formula, space group, system, theory, remark, result
second intermediate in the aqueous cleavage of the Si-Si bond of SiH₂(SiH₃)-SiH₃ (a cluster model of silicon) by HF₂⁻, -, "no further explicit waters, etchant at 1 mol/L, associative path; at this point: with the bond broken and a new group on the center", ωB97M-V/SMD//B3LYP-D4, -, Si-Si Wiberg bond order (bond to the leaving group) 0.25; intrinsic atomic orbital charge on the central Si 0.82 e; intrinsic atomic orbital charge on the leaving Si -0.11 e; Si-F Wiberg bond order (new bond) 0.52
monoclinic ZrO₂, P2₁/c, "Ti–F defect pair (Ti_Zr–F_O), charge 0, spin 1/2, on the O site with 3 Zr at a mean 2.09 Å, about C1 symmetry, nucleus: O with 1 Ti at 2.08 Å and 3 Zr at 2.14 to 2.24 Å, 2.08 Å from the atom with the most spin", PBEsol on HSE06 geometries, "the sign means little, as η is near 1", quadrupole coupling eQVzz/h of ¹⁷O -0.99 MHz
HfZrO4, Pc, "F on O's site next to Sc on Hf's site, polar orthorhombic phase, Hf and Zr in alternate (001) planes, charge -1, spin 1/2, on the O site with 2 Hf and 1 Zr at a mean 2.11 Å, about C1 symmetry, nucleus: O with 2 Hf at 2.03 to 2.16 Å and 1 Zr at 2.12 Å, 3.51 Å from the atom with the most spin", r2SCAN on HSE06 geometries, in a test radical the isotropic part was over 25% off the all-electron value, isotropic ¹⁷O hyperfine coupling a -23.1 MHz; axial ¹⁷O hyperfine coupling b (A∥ = a + 2b) -3.41 MHz
bixbyite In₂O₃, Ia-3, "Te substitutional on O (Te_O), spin state with total moment 1 μB for defect charge +1 and 0 μB for defect charge 0", r2SCAN, one charge is never the lowest (negative U); the host also self-traps holes; such energies were too low in their lab check, vertical emission energy if radiative (hole capture at charge 0) 0.60 eV
wurtzite GaN, P63mc, "As on N's site next to F on N's site, charge +1, spin 1/2, about C1 symmetry, nucleus: Ga with 4 N at 1.94 to 1.96 Å, 3.15 Å from the atom with the most spin", HSE06, this charge is never the stable one; the isotropic part lacks core polarization, isotropic ⁶⁹Ga hyperfine coupling a 45.0 MHz; axial ⁶⁹Ga hyperfine coupling b (A∥ = a + 2b) 3.11 MHz
cyclo[C(CH₃)(SiI₃)CHCHCHCH]* → (MeCp)* + SiI₃* on the Sc/Si-terminated ScSi(010) surface (c < a < b setting), -, -, rev-vdW-DF2, "this method missed its lab check; it probably has a faster way to split; only an estimate, as no saddle converged; a reactant or product has no intact minimum", energy of the transition state relative to the gas-phase reactant -1.73 eV
β-Ga₂O₃, -, "vacancy–C defect pair (V_O–C_O), on O bonded to 3 Ga at 1.91 Å on average and O bonded to 4 Ga at 2.01 Å on average, magnetization 1 μB per cell at charge +1 and 0 μB per cell at charge 0, not the lowest-energy form at charge +1", HISS, "one charge is never the lowest (negative U); the host also self-traps holes; such barriers missed their lab check, and real ones can be far lower", Marcus capture barrier (hole capture at charge 0) 0.43 eV
bare (111)-oriented palladium surface, -, "C atom (in C5MoO5; bonded to O and Mo) of reacted Mo(CO)6 (split into C5MoO5 (on Pd) and CO (on Pd)), θ = 0.95 nm⁻²", r2SCAN on r2SCAN+rVV10 geometries, other products may be lower, Bader charge of C (ground state) 0.96 e